First-principles data

AuCu3In(100) (Imma), 8.2 Å slab; r²SCAN; average distance from each atom to its closest neighbor 2.576 Å; separation of the film's two opposite outermost atomic planes 6.600 Å; shortest interatomic contact 2.472 Å
ZnAl2Te4 (P-42m), Ga_Al center, on 1 of 8 sublattice sites; GGA-PBEsol; energy of substitution 0.3 eV
VRh (P4/mmm), Zr_V center, on 1 of 16 sublattice sites; r2SCAN+SOC; energy of substitution -0.5 eV
La3AuAl3Si2(10-10) (P-62m), 12.5 Å slab; r2SCAN+SOC; work function φ 2.4 eV
ZrGeSSe3 (Cmc21); HSE06+D3; mean atomic volume 24 Å³ per atom
BaIr8P4(110) (I4/m), 14.6 Å slab; LDA; work function φ 5.3 eV
Cs2InBiI6 (R-3); GGA-PBEsol; calculated E_g 0.5 eV
BaZn2Al5(010) (Immm), 11.0 Å slab; r²SCAN; average distance from each atom to its closest neighbor 2.667 Å; separation of the film's two opposite outermost atomic planes 9.982 Å; shortest interatomic contact 2.482 Å